## Ir(111) slab with a p(2×2) array of O adatoms in threefold fcc positions (¼ monolayer), surface Ir atom (bonded to H and 9 Ir, and to C of the adsorbate; 1.2 Å below the adsorbate-free surface's top heavy atom) beside intact adsorbed CH2, adsorption density 0.98 nm⁻²
PBEsol ΔSCF on r2SCAN+rVV10 geometries results
remark: partly dissociated, with a bond stretched by over 18%; at best metastable, as a reacted form is lower
Ir 4f7/2 binding energy (referenced to the Fermi level, calibrated to one measured line): 60.56 eV
Ir 4f7/2 BE shift from the substrate signal: -0.25 eV